| crystal | symmetry | case | method | remark | result |
|---|---|---|---|---|---|
| insertion reaction Pt(CH₃)₂(CO)₂ + SiCl₂ → Pt(SiCl₂CH₃)(CH₃)(CO)₂ in the gas phase | - | - | ωB97X-D3(BJ) | - | activation entropy at 298 K and 1 bar relative to the separated reactants on the singlet surface -188.0 J/(mol K); change in zero-point energy on going from the free reactants to the singlet transition state 4.2 kJ mol⁻¹ |
| hydroxylated α-cristobalite SiO₂(101) (single silanols, 4.9 OH/nm²) | - | band of the O-H stretch of hydrogen-bonded OH bonded to Si (the higher in wavenumber of 2 such; one mode per cell) at the reacting site after the step Hf-O-H* + InMe3 → Hf-O-InMe2* + CH4 (earlier: HfCl4 binds at O-H and loses Cl as HCl, then H2O replaces the grafted group's Cl with OH, releasing HCl (three times)), slab model with a cell area of 1.6 nm² | PBEsol | not checked against measurements; noisy force constants; the product may have lower forms | out-of-plane IR intensity per cell 250 km/mol |
| Ar solute at the Σ7(213̄0)[0001] STGB in hcp Ru | - | areal solute density 1/0.61 nm⁻² | r²SCAN | this method missed its lab check | energy change on moving the solute from a substitutional site in bulk Ru to the most stable segregation site -3.22 eV |
| first transition state in the aqueous cleavage of the Si-O bond of SiF3-OSn(OH)3 (a cluster model of a silicate of Sn) by water (helped by H3PO4) | - | 3 further explicit waters, etchant at 1 mol/L, associative path; at this point: Si-O forms | B3LYP-D4/C-PCM | - | r(Si–O_leaving) 1.580 Å; modulus of the imaginary frequency ωi 175 cm^-1; incipient Si–O bond length 2.261 Å; angle between the forming bond and the leaving-group bond 81 degrees |
| O at the bcc W Σ5 (310)[001] symmetric tilt GB | - | lowest-energy site, one solute atom per 0.79 nm² | r²SCAN | - | d_min(O-W) at the O solute 2.01 Å; Bader charge on the O solute atom -1.28 e; Voronoi atomic volume of segregated O 11.4 Å³ |
| SiH₂ adsorbed on CsCl-type RuSi(110), Ru/Si termination, F precoverage 15.4 nm⁻² | - | periodic surface cell of 0.97 square nanometres | r2SCAN+rVV10//rev-vdW-DF2 | the same calculation in rev-vdW-DF2 missed its lab check on clean surfaces; the surface itself rearranges; the layer rearranges into a lower form than its reference; the search may have missed a lower arrangement of the layer; may include a further rebuilding of the surface; the layer is metastable | formation energy w.r.t. SiH₄(g) + H₂(g) 0.08 eV; ΔΔE_ads vs. clean surface (positive = weaker binding) 0.89 eV |
| BN | F4̄3m, no. 216 | defect pair of silicon at the boron position and a nitrogen vacancy defect, charge +1, spin 1/2, about Cs symmetry, nucleus: B with 4 N at 1.54 to 1.57 Å, 2.54 Å from the atom with the most spin, mean of 2 alike | r2SCAN on HSE06 geometries | in a test radical the isotropic part was over 25% off the all-electron value | a_iso(¹¹B) 5.65 MHz; dipolar hyperfine coupling T of ¹¹B (A∥ = a_iso + 2T) 0.86 MHz |
| baddeleyite (ZrO₂) | - | manganese at the zirconium position, charge -2, spin 5/2, about C1 symmetry, nucleus: O with 3 Zr at 2.10 to 2.19 Å and 1 Mn at 2.45 Å, 2.45 Å from the atom with the most spin | PBEsol on HSE06 geometries | - | ¹⁷O isotropic hyperfine coupling constant -5.35 MHz; A_dip(¹⁷O) (A∥ = A_iso + 2A_dip) -1.12 MHz; ¹⁷O NQCC 1.12 MHz; Voronoi spin population of the atom 0.037 electrons |
| heavily sulfur-doped BP (F-43m, 1.3×10²¹ dopant atoms/cm³ on 3.12% of the phosphorus sites) | - | periodic neutral impurities, r2SCAN lattice of the undoped host, spin-orbit coupling neglected | LAK on r2SCAN geometries | not checked against measurements | height of the Fermi level above the conduction band bottom in the undoped crystal with the same free-electron density and a uniform neutralising background 0.297 eV |
| hydrogen-passivated Ge(100)-2×1 surface with one hydrogen atom on each dimer atom | - | etch step (*Ge)GeH3 + *Ge-H → *Ge + *Ge + GeH4(g) (GeH4 leaving, with a neighbour's H; once the site has reacted with 2 H2), lateral cell size: 1.28 nm² | r2SCAN+rVV10 | - | zero point correction to the reaction barrier -0.06 eV |
| HfB₂ | P6/mmm, no. 191 | vacancy-mediated migration of niobium, occupying the Hf lattice site, associated with a missing Hf atom | r²SCAN | - | QB(Nb, TS) from Bader charge analysis 1.26 e; magnetic moment of Nb at the transition state 0 Bohr magnetons; defect relaxation volume in the saddle-point configuration 2.2 Å³; minimum Nb-B distance at the transition state 2.17 Å; minimum Nb-Hf distance at the transition state 2.72 Å |
| amorphous oxide with a metal composition of In:Ga:Zn = 1:4:1 | - | O atom (bonded to 2 Ga and 1 Zn; 3.61 Å from the defect) at an O vacancy holding one H (charge +1; as H on metal; the missing O was bonded to 3 Ga and 1 Zn; nearest metals Ga at 1.8 Å, Ga at 2.0 Å, Ga at 2.4 Å, Zn at 2.6 Å and Ga at 3.6 Å) | HSE06 on r2SCAN geometries | such values missed their lab check; a learned potential made the glass | C_Q (e²qQ/h) of ¹⁷O -4.66 MHz |
| Ga₂O₃ in the amorphous phase | - | O atom (bonded to 3 Ga at 1.86 to 1.96 Å), quenched structure 7, no defects | HSE06 on r2SCAN geometries | such values missed their lab check; a learned potential made the glass | C_Q (e²qQ/h) of ¹⁷O 5.23 MHz |
| α-Al₂O₃ | - | defect pair of magnesium at the aluminum position and an interstitial copper atom, charge -1, spin 1/2, about C3 symmetry, nucleus: O with 3 Al at 1.79 to 1.88 Å and 1 Cu at 2.14 Å, 2.38 Å from the atom with the most spin, mean of 3 alike | r2SCAN on HSE06 geometries | this charge is never the stable one; the sign means little, as η is near 1 | ¹⁷O NQCC 2.04 MHz |
| ordered In₀.₅Al₀.₅P | P4̄m2, no. 115 | potassium at the indium position | HSE06 | - | K–P nearest-neighbour bond length for charge -2 2.83 Å; off-center distance of the K dopant, charge state -2 0.14 Å |
| wurtzite AlN | - | iridium at the aluminum position, charge -1, spin 3/2, about C3v symmetry, nucleus: Al with 4 N at 1.89 Å, 5.12 Å from the atom with the most spin | HSE06 | - | e²qQ/h of ²⁷Al 0.81 MHz; asymmetry parameter η 0.00; Voronoi spin population of the atom 0.004 electrons; net s-electron spin within the atom's projector augmented-wave sphere 0.001 electrons; integrated p spin density inside the atomic PAW sphere 0.002 electrons |
| amorphous In-Ga-Zn oxide (In:Ga:Zn = 1:3:2) | - | O atom (bonded to 1 In and 3 Zn; to 1 In and 2 Zn without the defect; 2.70 Å from the defect) at interstitial H (charge -1; as a hydroxyl; nearest metals Ga at 2.3 Å, Zn at 2.4 Å, Zn at 2.7 Å, In at 2.8 Å and Ga at 2.8 Å) | LAK on r2SCAN geometries | such values missed their lab check; a learned potential made the glass; metals trap two of the electrons, and in HSE06 such forms are almost never as stable as charge +1; includes a lasting rearrangement of the glass | C_Q (e²qQ/h) of ¹⁷O -1.79 MHz |
| amorphous oxide with a metal composition of In:Ga:Zn = 2:1:2 | - | In atom (bonded to 6 O; 2.50 Å from the defect) at interstitial H (charge +1; as a hydroxyl; nearest metals In at 2.5 Å, In at 2.5 Å, In at 2.7 Å, Zn at 3.0 Å and In at 3.3 Å) | r²SCAN | such values missed their lab check, which had only other elements; a learned potential made the glass | ¹¹⁵In NMR quadrupolar coupling parameter C_Q 256 MHz; electric field gradient asymmetry parameter 0.54 |
| third intermediate in the aqueous cleavage of the Si-N bond of Si(NH2)F2-NHSiH3 (a cluster model of silicon nitride) by H3PO4 with H3O⁺ | - | 3 further explicit waters, etchant at 1 mol/L, its parts already together, associative path; at this point: adduct | B3LYP-D4/C-PCM | - | r(Si–N_leaving) 1.931 Å |
| β-PbF2(111) | - | ligand transfer F* + SiCl2(CH3)2 → Cl* + SiFCl(CH3)2, which hands Cl to a top Pb atom (originally bonded to 7 F), 1.35 nm² cell | r2SCAN+rVV10 | - | zero-point energy correction to the activation barrier, measured from the initial state of the path 0.01 eV; ΔZPE of the transition state relative to the separated reactants 0.03 eV; ZPE contribution to the adsorption energy of the unreacted adsorbed state 0.05 eV |
| shorted MIM capacitor with a wurtzite Al₀.₆₇Sc₀.₃₃N(0001) dielectric and Pt(111) electrodes | - | 8 cation planes thick, ordered alloy with zigzag chains of the rarer cation, fcc Pt strained to fit the film, abrupt single-domain model, with Sc in place of all the outermost cations at its top interface, polarized toward the top interface, planes counted from the interface that the polarization points away from | r2SCAN+rVV10 | not checked against measurements | avg. cation Bader charge, cation plane no. 1 2.23 e; avg. cation Bader charge, cation plane no. 2 2.22 e; avg. cation Bader charge, cation plane no. 3 2.22 e; avg. cation Bader charge, cation plane no. 4 2.23 e; avg. cation Bader charge, cation plane no. 5 2.23 e; avg. cation Bader charge, cation plane no. 6 2.22 e |
| conversion of [Zn(C₂H₈N₂)₂(H₂O)₂]²⁺ to [Zn(C₂H₈N₂)₃]²⁺ in water with uptake of one C₂H₈N₂ and loss of 2 H₂O | - | ligand, in any protonation state: ethylenediamine | ωB97M-V/SMD//B3LYP-D4 with 12 explicit outer waters | this method missed its lab check; the method's mean absolute error on like measurements is 2.5 log units; a structure keeps a stray imaginary mode | common logarithm of the equilibrium binding constant at 25 °C 3.3; ΔG° of reaction at 25 °C -18.9 kJ mol⁻¹ |
| cleavage of the Si–Ge bond by aqueous OH⁻ in the SiF₃-Ge(GeH₃)₃ cluster model of SiGe | - | 3 additional explicit water molecules, 1 M etchant, associative mechanism | ωB97M-V/SMD//B3LYP-D4 | this method missed its lab check; rough, as its top isn't a saddle; ωB97M-V's barriers for Ge and SiGe are far above those from measured etch rates | gas-phase electronic contribution to the activation free energy at 25 °C -22.8 kJ mol⁻¹; contribution of implicit solvation to the free energy of activation at 25 °C -2.1 kJ mol⁻¹; contribution of the zero-point energy change to the free energy of activation at 25 °C 6.3 kJ mol⁻¹; thermal enthalpy part of the Gibbs energy barrier at 25 °C 0.2 kJ mol⁻¹; entropic contribution (−TΔS‡) to the Gibbs free energy of activation at 25 °C 55.8 kJ mol⁻¹ |
| bare Ta(110) slab | - | Cl atom (in Cl4Ta; bonded to Ta, and to Ta of the surface; one of 2 alike) of the adsorbed product of the step TaCl5 → TaCl4* + Cl*, at a coverage of 0.81/nm² | r2SCAN ΔSCF on r2SCAN+rVV10 geometries | not checked against measurements; the product may have lower forms | ΔEB(Cl 2p3/2) + Φ(adsorbate-free surface), relative to the average over 5 Cl bonded to Ta in gaseous TaCl₅ -1.87 eV; initial-state part of the Cl 2p3/2 shift (relative to Cl bonded to Ta in gaseous TaCl5, a mean over 5 such atoms, after adding the adsorbate-free surface's work function) 0.52 eV; final-state (screening) part of the Cl 2p3/2 shift (relative to Cl bonded to Ta in gaseous TaCl5, a mean over 5 such atoms, after adding the adsorbate-free surface's work function) -2.39 eV |